DFT results

Calculations on yttrium scandium indium nitride (YScInN3) (P3m1, no. 156) (+3% biaxial strain in the (0001) plane) with PBE yield a lowest Γ-point phonon frequency excluding acoustic modes (imaginary reported as negative) of 90.97 cm-1 and an average electronic part of the relative permittivity of 9.652.

With PBEsol, we obtain for half-Heusler TiPtGe (+2.4% uniaxial strain along [001]) a lowest Γ-point phonon frequency excluding acoustic modes (imaginary reported as negative) of 193.8 cm-1.

Calculations on MgZnO2 (I-42d) (-0.5% biaxial strain in the (100) plane) with PBEsol yield a lowest Γ-point phonon frequency excluding acoustic modes (imaginary reported as negative) of 148.7 cm-1, an average electronic part of the relative permittivity of 3.760 and a n_avg (long-wavelength limit, mean over directions) of 1.939.

With PET-OMAD-S (machine-learned potential), we obtain for NbP (P-6m2) (-2.25% biaxial strain in the (10-10) plane) a lowest Γ-point phonon frequency excluding acoustic modes (imaginary reported as negative) of 379.1 cm-1.

With GFN1-xTB (tight binding), we obtain for hcp Cu (P63/mmc) (-2.4% biaxial strain in the (11-20) plane) a lowest Γ-point phonon frequency excluding acoustic modes (imaginary reported as negative) of 70.78 cm-1.

With PBEsol, we obtain for a sheet of ZrS2 (zirconium disulfide) a lowest Γ-point phonon frequency excluding acoustic modes (imaginary reported as negative) of 158.1 cm-1.

Calculations on NiHgPb4 intermetallic (I422, no. 97) with SevenNet-0 (machine-learned potential) yield a lowest Γ-point phonon frequency excluding acoustic modes (imaginary reported as negative) of -41.11 cm-1.

Calculations on calcium zirconium lead oxide (Ca2ZrPbO6) (Fm-3m, no. 225) with MACE-MPA-0 (machine-learned potential) yield a lowest Γ-point phonon frequency excluding acoustic modes (imaginary reported as negative) of -238.6 cm-1.

Calculations on ZnHgSeTe (R3m, no. 160) with PBE yield a lowest Γ-point phonon frequency excluding acoustic modes (imaginary reported as negative) of 27.40 cm-1.

With SevenNet-0 (machine-learned potential), we obtain for Ga7N2P3As2 (Cm, no. 8) a lowest Γ-point phonon frequency excluding acoustic modes (imaginary reported as negative) of 60.68 cm-1.

With PBE, we obtain for InGa5P5As (P3m1, no. 156) (+1% uniaxial strain along [0001]) a lowest Γ-point phonon frequency excluding acoustic modes (imaginary reported as negative) of 42.12 cm-1.

Calculations on Ta2SiGe (Pmmm) with PBE yield a lowest Γ-point phonon frequency excluding acoustic modes (imaginary reported as negative) of -91.21 cm-1.

With r2SCAN, we obtain for CdHgZnS3 (P3m1) a lowest Γ-point phonon frequency excluding acoustic modes (imaginary reported as negative) of 27.85 cm-1.

With PET-MAD-S 1.6 (machine-learned potential), we obtain for InGa2B2As5 (I-4m2, no. 119) a lowest Γ-point phonon frequency excluding acoustic modes (imaginary reported as negative) of 59.66 cm-1.

Calculations on PdFe intermetallic (R-3m, no. 166) with MACE-MPA-0 (machine-learned potential) yield a lowest Γ-point phonon frequency excluding acoustic modes (imaginary reported as negative) of 102.0 cm-1.

With PBE, we obtain for cubic indium nitride (+2% uniaxial strain along [111]) a lowest Γ-point phonon frequency excluding acoustic modes (imaginary reported as negative) of 423.9 cm-1.

Calculations on xenotime-type scandium phosphate (+1.5% uniaxial strain along [110]) with PBEsol yield a lowest Γ-point phonon frequency excluding acoustic modes (imaginary reported as negative) of 121.6 cm-1, an average electronic part of the relative permittivity of 3.833 and a n_avg (long-wavelength limit, mean over directions) of 1.958.

With PBE, we obtain for Fe3Sn (Fm-3m) a lowest Γ-point phonon frequency excluding acoustic modes (imaginary reported as negative) of 168.5 cm-1.

With PET-OMat-S (machine-learned potential), we obtain for titanium vanadium silicide (Ti3VSi4) (Pmmm, no. 47) a lowest Γ-point phonon frequency excluding acoustic modes (imaginary reported as negative) of -45.43 cm-1.

Calculations on WS2 (tungsten disulfide) (P6_3/mmc, no. 194) (+1.5% biaxial strain in the (0001) plane) with PBE+D3(BJ) yield a lowest Γ-point phonon frequency excluding acoustic modes (imaginary reported as negative) of 29.31 cm-1 and an average electronic part of the relative permittivity of 11.79. Experimentally, unstrained WS2 (3R, R3m) has an electronic permittivity of 19 (in the basal plane, 298 K, derived from reflectance at 0.83 um).

With r2SCAN, we obtain for LaAl2 (lanthanum dialuminide) (P6/mmm, no. 191) a lowest Γ-point phonon frequency excluding acoustic modes (imaginary reported as negative) of 150.3 cm-1.

With revPBE, we obtain for NiCuAl2 intermetallic (P4/mmm, no. 123) a lowest Γ-point phonon frequency excluding acoustic modes (imaginary reported as negative) of 153.4 cm-1.

With r2SCAN, we obtain for hexagonal close-packed palladium a lowest Γ-point phonon frequency excluding acoustic modes (imaginary reported as negative) of 62.51 cm-1.

Calculations on CaMg2Bi2 (P-3m1) (-1.5% uniaxial strain along [0001]) with PBEsol yield a lowest Γ-point phonon frequency excluding acoustic modes (imaginary reported as negative) of 57.83 cm-1.

Calculations on Al4PAs2Sb (Pm, no. 6) (-1.5% biaxial strain in the (010) plane) with PBEsol yield a lowest Γ-point phonon frequency excluding acoustic modes (imaginary reported as negative) of 46.42 cm-1.

With r2SCAN, we obtain for PdP2 (palladium diphosphide) (C2/c, no. 15) a lowest Γ-point phonon frequency excluding acoustic modes (imaginary reported as negative) of 122.4 cm-1.

With PET-MAD-S 1.6 (machine-learned potential), we obtain for ruthenium niobium nitride (RuNbN2) (P4/mmm, no. 123) (at 6 GPa) a lowest Γ-point phonon frequency excluding acoustic modes (imaginary reported as negative) of -219.9 cm-1.

With PET-OMat-S (machine-learned potential), we obtain for SrCaHfAlO6 (F-43m, no. 216) a lowest Γ-point phonon frequency excluding acoustic modes (imaginary reported as negative) of -125.5 cm-1.

Calculations on Mg2Sn (Fm-3m) (on the lattice of Mg2Pb) with PBE yield a lowest Γ-point phonon frequency excluding acoustic modes (imaginary reported as negative) of 168.7 cm-1.

Calculations on Pb2SeTe (R-3m) (+0.5% biaxial strain in the (0001) plane) with r2SCAN yield a lowest Γ-point phonon frequency excluding acoustic modes (imaginary reported as negative) of 13.06 cm-1.

With r2SCAN+D3(BJ), we obtain for rorisite (CaFCl) (P4/nmm) a lowest Γ-point phonon frequency excluding acoustic modes (imaginary reported as negative) of 151.0 cm-1, an average electronic part of the relative permittivity of 2.915, a n_avg (long-wavelength limit, mean over directions) of 1.707 and a birefringence (n_e − n_o) of -0.029. Experimentally, CaFCl (P4/nmm) has a refractive index of 1.635 (rorisite, at 589 nm, along c).

With r2SCAN, we obtain for ScAlN2 (P3m1) (at 10 GPa) a lowest Γ-point phonon frequency excluding acoustic modes (imaginary reported as negative) of 67.50 cm-1, an average electronic part of the relative permittivity of 5.626, a n_avg (long-wavelength limit, mean over directions) of 2.372 and a birefringence (n_e − n_o) of 0.104.